crystal	case	method	⟨Cr–C⟩ [Å]	smallest intermolecular O–H separation [Å]	smallest intermolecular C–H separation [Å]	nearest H–H distance between neighbouring molecules [Å]
solid Cr(C15H22)(CO)3 (C15H22 has SMILES Cc1ccc2c(c1)C(C)(C)CCCC2C)	molecular solid, SG P212121, 4 f.u./primitive cell	rev-vdW-DF2	2.094	2.34	2.67	2.22